## unsupported 6-cation-layer HfO2 (100) slab cleaved from the antipolar Pbca phase, top and bottom surfaces each with 1 additional O bonded as peroxide per 26 Å² in-plane cell, indices in the 10.0 × 5.2 × 5.0 Å basis
r2SCAN on r2SCAN+rVV10 geometries results
remark: not checked against measurements; the bare film is only metastable
energy change on O2 uptake by the bare film to form peroxide, per oxygen atom added (negative if favored): 0.092 eV

## O-vacancy defect near the interface of an amorphous ZrO2 film on amorphous Al2O3, 5.2 Å into the amorphous Al2O3 from interface 1, total charge +2, reaction: H in the O vacancy + H on a nearby anion → the vacancy + H2
r2SCAN + transition-state theory with a kT/h prefactor results
remark: one path at one site in one model; not checked against measurements
log₁₀ of the forward reaction rate (s⁻¹) including zero-point energy at 125 °C: 3.8
log₁₀ of the forward reaction rate (s⁻¹) including zero-point energy at 400 °C: 7.7

## •Si≡O3 defect near the interface of SiO2 on Si-strained Si0.5Ge0.5(001), 3.6 Å into the amorphous SiO2 from interface 2, total charge 0, reaction: Si-F + H2O → Si-OH + HF
HISS + transition-state theory with a kT/h prefactor results
remark: one path at one site in one model; not checked against measurements
log₁₀ of the forward reaction rate (s⁻¹) including zero-point energy at 125 °C: -3.0
log₁₀ of the forward reaction rate (s⁻¹) including zero-point energy at 400 °C: 3.7

## α-Al2O3 (R-3c), germanium incorporated on the aluminum sublattice paired with lanthanum incorporated on the aluminum sublattice, charge +2, spin 1/2, about C1 symmetry, nucleus: O with 4 Al at 1.84 to 1.98 Å, 2.74 Å from the atom with the most spin
HSE06 results
¹⁷O A-tensor eigenvalue of smallest magnitude: 0.67 MHz
¹⁷O A-tensor eigenvalue of intermediate magnitude: 0.70 MHz
¹⁷O A-tensor eigenvalue of largest magnitude: -13.8 MHz
A_iso^core(¹⁷O): 3.82 MHz

## gas-phase dissociative ionization e⁻ + CoEt(CO)4 → Co(CO)4 + C2H5⁺ + 2 e⁻
ωB97M-V//ωB97X-D3(BJ) results
remark: not checked against measurements; the double hybrid and the other functionals disagree
thermochemical onset at 0 K: 9.46 eV

## normal spinel Al2MgO4, antimony incorporated on the aluminum sublattice
HSE06 results
minimum Sb–O interatomic distance in charge state -4: 2.27 angstrom
Sb displacement from the ideal lattice site, charge state -4: 0.06 angstrom

## amorphous In-Ga-O with In:Ga = 3:1, O atom (bonded to 3 In and 1 Ga; 3.78 Å from the defect) at an O vacancy (charge 0; the missing O was bonded to 3 In and 1 Ga; nearest metals In at 1.8 Å, In at 2.0 Å, Ga at 2.1 Å, In at 2.7 Å and Ga at 3.7 Å)
HSE06 on r2SCAN geometries results
remark: such values missed their lab check; a learned potential made the glass; it may ionize in a larger cell
C_Q(¹⁷O): 1.93 MHz

## beta-Si3N4 (P63/m), boron incorporated on the silicon sublattice paired with oxygen incorporated on the nitrogen sublattice, N site type: 3 × Si at mean 1.74 Å, spin polarization 1 μB at q = -1 and 0 μB at q = -2, metastable minimum used for q = -2
DD-r2SCAN results
remark: one charge is never the lowest (negative U); the pair isn't bound at some charges; such barriers missed their lab check, and real ones can be far lower
electron capture barrier Eb (classical, CCD, initial charge state q = -1): 0.05 eV
Eb (Marcus), electron capture, q = -1: 0.07 eV

## near-interface Si dangling bond with three O back-bonds at SiO2/Si(110), 4.3 Å into the amorphous SiO2 from interface 2, total charge 0, reaction: Si-H + H2O → Si-OH + H2
HSE06 results
remark: one path at one site in one model; may include a change elsewhere in the stack; the reactants have a lower arrangement; not checked against measurements
initial state (IS) energy with the noninteracting neutral passivated defect and H2O gas molecule as the reference: 0.58 eV

## Si(111) surface with each topmost Si atom bonded to one H atom, etch step (*Si)SiH2F + H(g) → *Si• + SiH3F(g) (H• breaking the last Si-Si back bond), computational cell spanning 1.15 nm² in the surface plane
RPBE//r2SCAN+rVV10 results
remark: r2SCAN+rVV10 missed its lab check on barriers; no saddle was found; semilocal DFT tends to lower or remove radicals' barriers
overall reaction barrier, taken as the greatest climb from any state to a later one on the energy profile including desorption: 0.02 eV

## amorphous Ga-Zn-O with Ga:Zn = 2:1, O atom (bonded to 3 Ga; 2.69 Å from the defect) at an O vacancy (charge +2; the missing O was bonded to 3 Ga; nearest metals Ga at 2.1 Å, Ga at 2.1 Å, Ga at 2.6 Å, Ga at 2.8 Å and Zn at 2.9 Å)
r2SCAN results
remark: not checked against measurements; a learned potential made the glass; without the cell's charged background, about 0.2 eV higher per unit of positive charge; with the core hole its sign may differ
initial-state ΔBE(O 1s) vs. the O mean in the defect-free film: 0.77 eV
initial-state ΔBE(O 1s) vs. the same atom without the defect: 0.34 eV

## the gas-phase insertion RhH(CO)4 + SiF2 → Rh(SiHF2)(CO)4
transition-state theory with Eckart tunneling on r2SCAN-D4//ωB97X-D3(BJ) results
remark: the same calculation in ωB97M-V missed its lab check on rates; may be far slower at low pressure
log₁₀ of the second-order rate constant (cm³ molecule⁻¹ s⁻¹) in the infinite-pressure limit at 100 °C: -22.4
log₁₀ of the second-order rate constant (cm³ molecule⁻¹ s⁻¹) in the infinite-pressure limit at 200 °C: -20.8
log₁₀ of the second-order rate constant (cm³ molecule⁻¹ s⁻¹) in the infinite-pressure limit at 300 °C: -19.7
log₁₀ of the second-order rate constant (cm³ molecule⁻¹ s⁻¹) in the infinite-pressure limit at 400 °C: -18.9

## ZnO (wurtzite), Hf content 4.17% of cation sites, compensating cation vacancies 4.17% of cation sites, zero stress, one Zn44Hf2O48 SQS supercell, best unconstrained minimum-energy path found for switching 48 f.u.
r2SCAN+rVV10 results
remark: not checked against measurements
energy barrier to polarisation reversal, ΔEb: 65.6 meV per formula unit

## gaseous phenol
binary-encounter-Bethe (BEB) theory on G0W0 levels//ωB97X-D3(BJ) results
remark: this method missed its lab check
maximum total EI cross section: 15.7 Å²

## ZnTe (F-43m) with Al replacing 3.12% of the Zn atoms (5.6×10²⁰ cm⁻³), periodic dopant array, charge state q = 0, cell fixed to the undoped r2SCAN+rVV10 lattice, no SOC
LAK on r2SCAN geometries results
remark: not checked against measurements
energy shift on doping of the lowest component of the split conduction band minimum: -0.086 eV
CB-edge spectral weight in the lowest split level: 87 %
shift of the second-lowest split CBM level upon doping: 0.131 eV
spectral weight of the second-lowest level of the split conduction band edge: 12 %

## InGaZnO4 (R3m) with Br on 6.25% of the O sites (3.1×10²¹ cm⁻³), crystal with Ga and Zn in separate layers, periodic array of neutral dopants, site beside 1 Ga and 3 Zn, at the undoped r2SCAN lattice, site symmetry 3m, no spin-orbit coupling
HSE06 on r2SCAN geometries results
remark: not checked against measurements; the structure may be peculiar to so small a cell
host-core-aligned shift of the valence band maximum (VBM) with doping: -0.276 eV
valence-band-edge spectral weight after doping: 53 %
Br contribution to the valence band maximum: 21 %
shift of the conduction band minimum on doping, referenced to the host atomic cores: -0.403 eV
conduction-band-edge spectral weight after doping: 89 %
proportion of the CBM wavefunction residing on Br: 1.6 %

## cubic BAs (F-43m), C on As's site next to Si on B's site, charge 0, atom: As with 3 B at 2.05 to 2.08 Å and 1 Si at 2.33 Å, 2.3 Å from the defect
HSE06 ΔSCF on r2SCAN geometries results
remark: such values missed their lab check; one k-point can split like atoms by about 0.3 eV
As 3d BE shift vs. pristine crystal: 0.14 eV

## amorphous indium gallium zinc oxide with an atomic ratio of In:Ga:Zn = 2:1:3, O atom (bonded to 3 In and 1 Zn; 3.18 Å from the defect) at an O vacancy holding one H (charge -1; as H on metal; the missing O was bonded to 2 In and 1 Ga; nearest metals Ga at 2.0 Å, In at 2.4 Å, In at 2.4 Å, Zn at 3.1 Å and Ga at 3.1 Å)
r2SCAN results
remark: not checked against measurements; a learned potential made the glass; it may ionize in a larger cell; metals trap two of the electrons, and in HSE06 such forms are almost never as stable as charge +1; includes a lasting rearrangement of the glass; without the cell's charged background, about 0.2 eV higher per unit of positive charge; with the core hole its sign may differ
initial-state ΔBE(O 1s) vs. the O mean in the defect-free film: -0.15 eV
initial-state ΔBE(O 1s) vs. the same atom without the defect: 0.17 eV

## amorphous indium gallium zinc oxide with an atomic ratio of In:Ga:Zn = 1:4:1, O atom (bonded to 3 Ga at 1.83 to 1.95 Å), undefected host, quenched structure no. 4
r2SCAN with semicore states results
remark: such values missed their lab check; a learned potential made the glass
C_Q(¹⁷O): 4.87 MHz

## amorphous Ga-Zn-O with Ga:Zn = 5:1, O atom (bonded to 2 Ga and 1 Zn; 3.59 Å from the defect) at interstitial H (charge +1; as a hydroxyl; nearest metals Ga at 2.3 Å, Ga at 2.5 Å, Zn at 2.6 Å, Ga at 2.6 Å and Zn at 3.1 Å)
LAK on r2SCAN geometries results
remark: such values missed their lab check; a learned potential made the glass
C_Q(¹⁷O): 5.38 MHz

## zinc-blende ZnS (F-43m), Ti on Zn's site, in its lowest form at each charge
DD-r2SCAN results
remark: not checked against measurements
principal value of the isotropic elastic dipole tensor, P, for q = 0 (positive = expansive): 4.1 eV

## NH2NH adsorbed on Ir(111) precovered with hexafluoroacetylacetonate at 1.9 per nm², 1.61 nm² cell, hfac: hexafluoroacetylacetonate
r2SCAN+rVV10//rev-vdW-DF2 results
remark: the same calculation in rev-vdW-DF2 missed its lab check on clean surfaces; the clean surface's cell may differ in width
change in adsorption energy relative to the clean surface (positive = weaker binding): -0.27 eV

## luzonite-type Ga0.75Al0.25As, barium incorporated on the gallium sublattice, atomically ordered alloy
r2SCAN results
N_unpaired (q = +1): 0.0
N_unpaired (q = 0): 1
N_unpaired (q = -1): 0.0
local magnetic moment on the Ba atom in charge state 0, within its PAW sphere: 0.03 μ_B

## the reaction RhCl(CO)2* + Al* → Rh(CO)2* + AlCl* on Rh(211) precovered with 5.6 Al per nm², 1.07 nm² cell
optB88-vdW//rev-vdW-DF2 results
remark: the same calculation in rev-vdW-DF2 missed its lab check on clean surfaces' barriers; a ligand is bound by another atom than usual; an adsorbed state may be short-lived; it may split as it lands
activation barrier with respect to the separately adsorbed reactants: 0.19 eV

## antipolar Pbca-Hf0.5Zr0.5O2 with 6.25% of the host cations replaced by tin, polar-phase (001) in-plane lattice, ε∥ = +2%, this phase in its lowest-energy epitaxial orientation, single quasirandom Hf15Zr15Sn2O64 supercell
PBEsol results
remark: not checked against measurements
energy difference from the polar Pca2_1 film, E − E_film(Pca2_1): -14.3 meV per formula unit

## amorphous In-Ga-O with In:Ga = 2:1, In atom (bonded to 6 O; 3.74 Å from the defect) at an O vacancy (charge +2; the missing O was bonded to 1 In and 2 Ga; nearest metals Ga at 2.6 Å, In at 2.7 Å, In at 2.9 Å, Ga at 2.9 Å and Ga at 3.5 Å)
r2SCAN results
remark: such values missed their lab check, which had only other elements; a learned potential made the glass; includes a lasting rearrangement of the glass
¹¹⁵In NMR quadrupolar coupling parameter C_Q: 158 MHz
ηQ: 0.81

## outward diffusion of O at the Cu(111) surface, the most weakly bound atom of an adsorbed layer of 5.9 O atoms/nm² (3 per cell), with the others left on the surface, from its most stable site 2.15 to 4.3 Å deep to that up to 2.15 Å deep
RPBE on rescaled rev-vdW-DF2 geometries results
remark: not checked against measurements; metastable, as a structure with another adatom moved lies lower; a lower minimum on the inner side makes the barrier from there higher; the saddle leads to a state with another adatom moved
overall electronic energy barrier (w/o ZPVE): 0.30 eV

## ZrN (Fm-3m), uniaxial tension along [100] superimposed on a constant hydrostatic pressure of 8 GPa, other stress components relaxed, stress and strain relative to the hydrostatic state
r2SCAN results
remark: past the first instability in r2SCAN
transverse strain ε_[010] under an applied tensile strain of 10%: -1.4 %
transverse strain ε_[010] under an applied tensile strain of 12.5%: -1.7 %
transverse strain ε_[010] under an applied tensile strain of 13.4%: -1.9 %
transverse strain ε_[010] under an applied tensile strain of 15%: -2.1 %
transverse strain ε_[010] under an applied tensile strain of 17.5%: -2.4 %

## P (Cmce), mode I cleavage on (001), black-phosphorus type, axes a < c < b, cleaved between planes 0.76 Å apart
r2SCAN+rVV10 results
remark: on a k-mesh that may miss the band edges
calculated energy gap Eg with the separation across the cleavage plane rigidly increased by 0.15 Å: 0.02 eV
calculated energy gap Eg with the separation across the cleavage plane rigidly increased by 0.3 Å: 0.04 eV
calculated energy gap Eg with the separation across the cleavage plane rigidly increased by 0.45 Å: 0.00 eV
calculated energy gap Eg with the separation across the cleavage plane rigidly increased by 0.6 Å: 0.00 eV
calculated energy gap Eg with the separation across the cleavage plane rigidly increased by 0.75 Å: 0.00 eV
calculated energy gap Eg with the separation across the cleavage plane rigidly increased by 0.8 Å: 0.00 eV

## bare tetragonal SrTiO3(001), SrO-ended, recoil ejection of O from the surface, kick along the outward normal to the O atom, which has 1 O-Ti and 4 O-Sr bonds to the surface and is outermost, 1.21 nm² cell at 0 K, one trajectory after a recoil of 10.05 eV
r2SCAN molecular dynamics results
remark: the fragment may still share charge with the slab where its flight was stopped
upward displacement of the O atom at 4.98 fs: 0.54 angstrom
upward displacement of the O atom at 10.36 fs: 1.07 angstrom
upward displacement of the O atom at 15.29 fs: 1.52 angstrom
upward displacement of the O atom at 21.96 fs: 2.05 angstrom
upward displacement of the O atom at 29.52 fs: 2.59 angstrom
upward displacement of the O atom at 36.47 fs: 3.03 angstrom

## amorphous indium gallium zinc oxide with an atomic ratio of In:Ga:Zn = 3:2:1, O atom (of a hydroxyl; neighbours Ga at 1.92 Å (which has 4 O), In at 2.17 Å (6 O), In at 2.46 Å (6 O); H at 0.998 Å; 1.0 Å from the defect) at interstitial H (charge +1; as a hydroxyl; nearest metals Ga at 2.5 Å, In at 2.6 Å, Ga at 2.6 Å, In at 2.7 Å and In at 2.8 Å)
r2SCAN with half a core hole results
remark: such values missed their lab check; a learned potential made the glass
shift in the O K-edge absorption threshold with respect to the same atom without the defect: 2.31 eV
ΔE_centroid (O K-edge XAS, relative to the same atom without the defect): 1.53 eV

## GaN, iron incorporated on the gallium sublattice paired with lithium incorporated on the gallium sublattice, charge 0, spin 5/2, about C1 symmetry, nucleus: Ga with 4 N at 1.94 to 1.95 Å, 3.21 Å from the atom with the most spin
r2SCAN on HSE06 geometries results
remark: the ground state is unsure; may be spin-contaminated
e²qQ/h for ⁶⁹Ga: 8.06 MHz
∫(ρ↑ − ρ↓) dV over the atom's Voronoi cell: 0.020 electrons